Formula & Symmetry & System & Method & Remark & Result \\
\hline
the gas-phase ion-pair formation e⁻ + n-C3F7I → CF3CFCF2I⁺ (rearranged) + F⁻ + e⁻ & - & parent molecule: heptafluoro-1-iodopropane & ωB97M-V//ωB97X-D3(BJ) & not checked against measurements & thermodynamic energy threshold E$_{thr}$ at 0 K 9.90 eV \\
bond scission of adsorbed Ru(CH$_{2}$CHCHCH$_{2}$) that gives Ru(CH$_{2}$CHCHCH)* and H* on ruthenium (10$\bar{1}$1) & - & - & r2SCAN+rVV10//rev-vdW-DF2 & the same calculation in rev-vdW-DF2 missed its lab check & reaction barrier measured from the adsorbed reactant 0.25 eV \\
W(110) (clean surface) & - & MoO2Cl2 adsorbed on a full inhibitor layer of acetic acid (bound by AcOH → C2H3O2* + ½ H2; 7.4 per nm²), less one molecule per cell,, A = 1.48 nm², P = 10 Pa & transition-state theory on rev-vdW-DF2//r2SCAN+rVV10 & not checked against measurements; the inhibitors move aside, over an unknown barrier; with estimated vibrations & log10 θ$_{mol}$,eq (fractional, non-reactive) at 400 °C -7.7 \\
hydroxylated monoclinic HfO2(-111), with 2.3 terminal OH and 2.3 bridging OH per nm² & - & surface Hf atom (bonded to 6 O, and to Cl of the adsorbate; 1.5 Å below the adsorbate-free surface's top heavy atom; one of 2 alike) beside intact adsorbed Si2Cl6, coverage 0.76 per nm² & r2SCAN+rVV10 & partly dissociated, with a bond stretched by over 18%; at best metastable, as a reacted form is lower & shortest Hf–O bond length 2.01 Å; longest Hf–O bond length 2.22 Å; hafnium–chlorine bond distance to the adsorbate 2.71 Å \\
amorphous InGaZnO4 (cooled at 3 K/ps) & - & interstitial H (charge 0; as H on metal; nearest metals Zn at 1.7 Å, Zn at 1.8 Å, Ga at 2.9 Å, Zn at 3.4 Å and Zn at 3.5 Å) & r2SCAN meta-GGA & not checked against measurements; a learned potential made the glass; this form is never the stable one in HSE06 & overall ESR hyperfine broadening from In, Ga and H nuclei (standard deviation σ) 17.6 mT; standard deviation of the full EPR spectrum due to In, Ga and H hyperfine splittings excluding the largest-contributing nucleus 12.9 mT; PR_spin (fraction of cell, ≈170 atoms) 0.045 \\
the gas-phase dissociation MnO3 → MnO2 + O & - & - & PBE0-D3(BJ)//ωB97X-D3(BJ) & not checked against measurements; the double hybrid and the other functionals disagree & bond cleavage energy at 0 K 3.49 eV \\
reaction Mo((CH3)3CN)(N(CH3)2)2* → Mo((CH3)3CN)(N(CH3)2)* + N(CH3)2* on Mo(321) & - & - & harmonic transition-state theory on optB88-vdW//rev-vdW-DF2 & the same calculation in rev-vdW-DF2 missed its lab check on barriers; a ligand is bound by another atom than usual & lg(k$_{rev}$/s⁻¹) at 300 °C, site-normalised, unit coverages -0.9 \\
adlayer of Cp on Hf/N-terminated HfN(100) & - & periodic surface cell of 1.03 square nanometres & RPBE//rev-vdW-DF2 & not checked against measurements & adsorbate formation energy averaged over the layer, 1.0 nm⁻², with chemical potentials set by CH$_{4}$(g) and H$_{2}$(g) 5.58 eV; adsorbate formation energy averaged over the layer, 1.9 nm⁻², with chemical potentials set by CH$_{4}$(g) and H$_{2}$(g) 5.57 eV \\
reactant complex of the gas-phase reaction Ru(EtCp)2 + C6H5OH → Ru(OC6H5)(EtCp) + EtCpH & - & singlet; second reactant: a molecular model of a phenolic hydroxyl; surface modeled: an oxidised carbon mask, or a resist; EtCpH: 1-ethylcyclopentadiene & ωB97X-D3(BJ) & - & H–C distance (bond formed in the reaction) 2.50 Å; H-C MBO (bond formed on reaction) 0.03 \\
MgCp2 adsorbed on amorphous Al2O3 with 7.2 OH per nm² & - & molecular adsorption, coverage 0.90 nm⁻² & r2SCAN+rVV10 & partly dissociated, with a bond stretched by over 18%; one small patch, and a learned potential made the glass; the surface is metastable, as it has a lower form; a bond of the surface opens & adsorbate net charge from Bader analysis 0.14 e; vacuum level shift upon adsorption 0.83 eV \\
gaseous MoH2F2⁺ & - & doublet, rearranged, cation of: difluorodihydridomolybdenum & ωB97X-D3(BJ) & - & shortest d(Mo–H) 1.795 Å; shortest d(Mo–F) 1.767 Å \\
CH2C(O)CCHCHC(ads) on Rh(211) & - & - & rev-vdW-DF2 & - & q$_{ads}$ (Bader) -0.88 e; adsorption-induced work function shift Δφ for a surface area of 1.07 nm² per adsorbate -0.43 eV; top harmonic vibrational frequency of the adsorbed species 3058 1/cm \\
the reaction CH2NH2* → CHNH2* + H* on Ni-terminated δ-Ni2Si(100) (axes b < a < c) & - & - & optB88-vdW//rev-vdW-DF2 & the same calculation in rev-vdW-DF2 missed its lab check & reaction barrier measured from the adsorbed reactant 0.89 eV \\
decomposition of surface-bound Co(CO)$_{3}$(NO) to surface-bound Co(CO)$_{2}$(NO) and CO on silicon-terminated CoSi$_{2}$(111) & - & - & harmonic transition-state theory on r2SCAN+rVV10//rev-vdW-DF2 & the same calculation in rev-vdW-DF2 missed its lab check on barriers; the saddle is mainly another motion than the bond's breaking; a reactant or product has no intact minimum & decadic logarithm of the forward rate coefficient in s⁻¹ at 200 °C 6.4; decadic logarithm of the forward rate coefficient in s⁻¹ at 300 °C 7.4; decadic logarithm of the forward rate coefficient in s⁻¹ at 400 °C 8.1; log10 of the reaction probability per gas-surface collision at 300 °C -5.7 \\
gas-phase reaction SbF3 + NH3 → SbF2(NH2) + HF & - & - & r2SCAN-D4//PBE0-D3(BJ) & not checked against measurements & reaction enthalpy at 298 K 65.3 kJ/mol \\
Sc substituting for Hf at the 180° domain wall on (010) in ferroelectric orthorhombic (Pca2_1) HfO$_{2}$ & - & defect at (0, 0, 0) of the nonpolar prototype cell, charge state -1, one per 53 Å² of a Pbca-type wall that reverses the tetragonal pattern and keeps polar-layer registry & r2SCAN+rVV10 & - & shortest bond distance around Sc at the energetically preferred domain-wall site 2.06 Å; AIM charge of Sc (Bader partitioning) at its optimal site at the domain wall 2.13 e; shortest Sc bond length in the preferred domain 2.05 Å; Bader atomic charge of Sc in the domain where it is most stable 2.13 e \\
amorphous oxide of In and Zn in the atomic ratio 1:2 & - & Zn atom (bonded to 3 O; 3.81 Å from the defect) at an O vacancy holding one H (charge -1; as H on metal; the missing O was bonded to 1 In and 2 Zn; nearest metals Zn at 1.8 Å, Zn at 2.0 Å, In at 2.2 Å, In at 3.2 Å and Zn at 3.3 Å) & HSE06 on r2SCAN geometries & such values missed their lab check; a learned potential made the glass; it may ionize in a larger cell; metals trap two of the electrons, and in HSE06 such forms are almost never as stable as charge +1 & electric quadrupole interaction constant C_Q(⁶⁷Zn) 51.3 MHz \\
wurtzite GaN & P63mc & Ce on Ga's site & DD-RSH-CAM & - & d$_{min}$(Ce–N), q = +1 2.14 Å; magnitude of the Ce displacement from its lattice site for defect charge +1 0.05 Å; d$_{min}$(Ce–N), q = 0 2.24 Å; magnitude of the Ce displacement from its lattice site for defect charge 0 0.03 Å \\
Co & P6$_{3}$/mmc & unsupported nanowire of diameter 0.85 nm with its axis along [0001], made, 22 atoms per period & RPBE on rescaled PBEsol geometries & - & highest atom-resolved magnetic moment 1.94 μ_B; min. on-site moment μ$_{min}$ (negative if antiparallel to μ$_{max}$) 1.70 μ_B; net magnetic moment per 22-atom cell (sum of atomic moments) 40.24 μ_B \\
amorphous Ga-Zn oxide (Ga:Zn = 1:2) & - & Zn atom (bonded to 4 O; 2.49 Å from the defect) at interstitial H (charge +1; as a hydroxyl; nearest metals Zn at 2.3 Å, Zn at 2.4 Å, Ga at 2.5 Å, Zn at 2.5 Å and Zn at 2.6 Å) & r2SCAN meta-GGA & not checked against measurements; a learned potential made the glass; without the cell's charged background, about 0.2 eV higher per unit of positive charge; with the core hole its sign may differ & initial-state ΔBE(Zn 1s) vs. the Zn mean in the defect-free film 0.11 eV; initial-state Zn 1s core-level shift (CLS) from the same atom's binding energy in the pristine structure 0.15 eV \\
CF$_{3}$⁻ + SF$_{5}$ fragmentation channel in DEA to gaseous CF$_{3}$SF$_{5}$ & - & parent molecule: trifluoromethylsulfur pentafluoride & ωB97M-V//ωB97X-D3(BJ) & not checked against measurements & thermodynamic energy threshold E$_{thr}$ at 0 K 0.97 eV \\
clean germanium (001) 2×1 surface under an equibiaxial in-plane strain of −3.0% & - & reaction Ge2H6(g) → GeH3* + GeH3* (dissociative adsorption; the two halves go to facing atoms of two dimer rows) at whichever two nearby dimer atoms give the lowest path (bare Ge and bare Ge), 2.41 nm² simulation cell & HSE06-D3(BJ)//r2SCAN+rVV10 & not checked against measurements & binding energy before reaction (negative if bound) -0.80 eV; ΔE$_{rxn}$ from the separated reactants to the product -1.64 eV \\
silicon (amorphous, hydrogenated, 10 at.% H, cell formula H$_{12}$Si$_{108}$) & - & reaction Si-H + H2O → Si-OH + H2 of one molecule with one Si-H bond, at one 1.5 Å bond picked for a low transition state, with the attacked Si bonded to H at 1.50, Si at 2.30, Si at 2.32 and Si at 2.32 Å, and the leaving H to 1 Si & r2SCAN on r2SCAN+rVV10 geometries & barely checked against measurements; a learned potential made the glass; some cells of the glass have a lower form; probably about 0.2 eV too low, to judge by coupled cluster on molecules & relative TS energy ΔE$_{TS}$ (w.r.t. the gas-phase reactant and guest-free glass) 1.33 eV \\
OH-terminated amorphous SiO$_{2}$ (4.1 OH nm⁻²) & - & reaction [C4H12NSi]* + Ru(cymene)(chd) → [C4H12NSi]Ru(cymene)* + chd (Ru(cymene)(chd) = (1,3-cyclohexadiene)(p-cymene)ruthenium) at a full inhibitor layer of bis(dimethylamino)dimethylsilane (bound by SiMe2(NMe2)2 + H* → SiC4H12N* + C2H7N; 2.1 per nm²), less one molecule per cell,, A = 1.45 nm², P = 10 Pa & transition-state theory on optB88-vdW//r2SCAN+rVV10 & not checked against measurements; from a constrained structure, not a true saddle; one patch of a glass that a learned potential made; other bonds change too; the reference layer relaxed to a lower form; the separated products may be too high; the slab has a lower form; the true top may be higher; with estimated vibrations & log10 of the site-normalized net reaction rate in s⁻¹ at 150 °C, with competing channels neglected -20.0; log10 of the site-normalized net reaction rate in s⁻¹ at 250 °C, with competing channels neglected -16.7; log10 of the site-normalized net reaction rate in s⁻¹ at 350 °C, with competing channels neglected -14.5 \\